DFT results

* garnet-type Ca₃Zn₃Te₂O₁₂, 300 K: r2SCAN meta-GGA median free path of the heat carriers 69 nm, median v_g of heat-carrying phonons 3.2 km s⁻¹, median relaxation time of heat-carrying phonons 20 ps
* AuF (gold monofluoride) in P2₁/m, no. 11, 600 K: r2SCAN+rVV10 median free path of the heat carriers 11 nm, median v_g of heat-carrying phonons 2.0 km s⁻¹, median relaxation time of heat-carrying phonons 4.8 ps
* Ba₆Sc₂Al₄O₁₅ in P2/c, no. 13, 300 K: r2SCAN meta-GGA median free path of the heat carriers 24 nm, median v_g of heat-carrying phonons 2.9 km s⁻¹, median relaxation time of heat-carrying phonons 9.6 ps
* GaAlVF₆ in P312, no. 149, 300 K: r2SCAN+U median free path of the heat carriers 2.6 nm, median v_g of heat-carrying phonons 1.9 km s⁻¹, median relaxation time of heat-carrying phonons 1.3 ps